Calculated properties

We ran DFT-r2SCAN on PdGaIn4 [P4/mmm] (remark: doubtful) and found that its average DOS within approximately ±0.2 eV of the Fermi level is 0.295 states/eV per atom.
We ran DFT-HSE06 on TiPtPd2 [P4/mmm] and found that its average DOS within approximately ±0.2 eV of the Fermi level is 0.212 states/eV per atom, its mean Fermi velocity ⟨vF⟩ is 3.841 10⁵ m/s, its shear modulus (VRH average) is 106.7 GPa, its modulus of elasticity (Hill average) is 275.6 GPa, its elastic stiffness c11 is 324.0 GPa and its elastic stiffness c12 is 184.4 GPa.
We ran DFT (LDA) on AlB2-type MgB2 [P6/mmm] and found that its average DOS within approximately ±0.2 eV of the Fermi level is 0.230 states/eV per atom and its mean Fermi velocity ⟨vF⟩ is 8.422 10⁵ m/s.
When MgCu [P4/mmm] (keeping the MgNi lattice) is calculated with SCAN, the average DOS within approximately ±0.2 eV of the Fermi level is 0.261 states/eV per atom and the mean Fermi velocity ⟨vF⟩ is 12.19 10⁵ m/s.
When B2 RuAl (uniaxially strained by -1.2% along [001]) is calculated with DFT-HSE06, the average DOS within approximately ±0.2 eV of the Fermi level is 0.621 states/eV per atom and the mean Fermi velocity ⟨vF⟩ is 6.782 10⁵ m/s.
We ran MGGAC on Ga3NPSb [P3m1] (+2.25% shear deformation between [0001] and [11-20]) and found that its average DOS within approximately ±0.2 eV of the Fermi level is 0.129 states/eV per atom.
We ran DFT-r2SCAN on Sc2Ag3 [I4/mmm] (P = 2.5 GPa) and found that its average DOS within approximately ±0.2 eV of the Fermi level is 0.607 states/eV per atom.
When SnCuGe [F-43m] is calculated with DFT-PBEsol (remark: doubtful), the average DOS within approximately ±0.2 eV of the Fermi level is 0.509 states/eV per atom and the mean Fermi velocity ⟨vF⟩ is 9.791 10⁵ m/s.
When CaCo2BP [I4mm] is calculated with DFT-r2SCAN, the average DOS within approximately ±0.2 eV of the Fermi level is 0.329 states/eV per atom, the intraband plasma frequency ωp (isotropic average) is 3.447 eV, the in-plane Drude plasma frequency is 3.176 eV, the ωp ∥ c is 3.933 eV, the orientationally averaged ρλ figure of merit is 18.90 10⁻¹⁶ Ω m² and the basal-plane resistivity scaling figure of merit (ρ0λ) is 20.15 10⁻¹⁶ Ω m².
When Sc4TiO4 [I4/m] is calculated with DFT-PBEsol, the average DOS within approximately ±0.2 eV of the Fermi level is 0.602 states/eV per atom, the shear modulus (VRH average) is 87.64 GPa, the modulus of elasticity (Hill average) is 224.8 GPa, the elastic stiffness c11 is 288.4 GPa, the elastic stiffness c12 is 120.9 GPa and the elastic stiffness c13 is 113.2 GPa.
We ran DFT-PBEsol on NiAuBi2 [P-3m1] and found that its average DOS within approximately ±0.2 eV of the Fermi level is 0.498 states/eV per atom, its Voigt-Reuss-Hill Poisson ratio ν_VRH is 0.371, its polycrystalline longitudinal elastic wave velocity vl is 3.210 km/s, its polycrystalline transverse sound velocity is 1.455 km/s and its Debye temperature from elastic constants is 174.5 K.
We ran r2SCAN+SOC on ZrNbP [I4/mmm] and found that its average DOS within approximately ±0.2 eV of the Fermi level is 0.494 states/eV per atom.
When Zr2TiN [Immm] is calculated with HISS, the average DOS within approximately ±0.2 eV of the Fermi level is 0.316 states/eV per atom and the mean Fermi velocity ⟨vF⟩ is 5.082 10⁵ m/s.
We ran AM05 on Al2Pd3Zn [P4/mmm] (on the lattice of Mg2Pd3Zn) and found that its average DOS within approximately ±0.2 eV of the Fermi level is 0.433 states/eV per atom.
We ran DFT-HSE06 on Y2SbTe [P4/mmm] and found that its average DOS within approximately ±0.2 eV of the Fermi level is 0.311 states/eV per atom, its mean Fermi velocity ⟨vF⟩ is 8.371 10⁵ m/s, its shear modulus (VRH average) is 39.21 GPa, its modulus of elasticity (Hill average) is 98.30 GPa, its elastic stiffness c11 is 115.0 GPa and its elastic stiffness c12 is 65.81 GPa.
We ran DFT-PBEsol on MoP2 [C2/m] and found that its average DOS within approximately ±0.2 eV of the Fermi level is 0.223 states/eV per atom, its shear modulus (VRH average) is 126.5 GPa, its modulus of elasticity (Hill average) is 312.3 GPa, its Voigt-Reuss-Hill Poisson ratio ν_VRH is 0.234, its polycrystalline longitudinal elastic wave velocity vl is 7.719 km/s and its polycrystalline transverse sound velocity is 4.549 km/s.
When TiAg2 [Cmcm] is calculated with DFT-r2SCAN (remark: not the ground state), the average DOS within approximately ±0.2 eV of the Fermi level is 0.452 states/eV per atom, the spin polarization near the Fermi level is 15.53 %, the maximum local spin moment is 0.691 μ_B and the E − E(P4/nmm) is 61.57 meV/atom.
We ran r2SCAN+SOC on YCuZn [Cmcm] (keeping the YPdZn lattice) and found that its average DOS within approximately ±0.2 eV of the Fermi level is 0.609 states/eV per atom.
We ran HSEsol on Hf2Ti2P [P-3m1] and found that its average DOS within approximately ±0.2 eV of the Fermi level is 0.496 states/eV per atom.
When HfTi2Te6 [P-31m] is calculated with HISS, the average DOS within approximately ±0.2 eV of the Fermi level is 0.177 states/eV per atom.
When Ca2AuPd [P4/mmm] is calculated with HISS+SOC, the average DOS within approximately ±0.2 eV of the Fermi level is 0.322 states/eV per atom and the mean Fermi velocity ⟨vF⟩ is 7.990 10⁵ m/s.
We ran DFT-PBEsol on Ba2MgCd3Ge4 [C222] (under biaxial strain of +0.5% in the (001) plane) (remark: doubtful) and found that its average DOS within approximately ±0.2 eV of the Fermi level is 0.400 states/eV per atom.
When TaPt2SSe5 [P3m1] (P = 2 GPa) is calculated with r2SCAN+D3(BJ), the average DOS within approximately ±0.2 eV of the Fermi level is 0.272 states/eV per atom.
When SnY3C [Pm-3m] is calculated with DFT-r2SCAN, the average DOS within approximately ±0.2 eV of the Fermi level is 0.436 states/eV per atom, the intraband plasma frequency ωp (isotropic average) is 3.138 eV and the orientationally averaged ρλ figure of merit is 22.58 10⁻¹⁶ Ω m².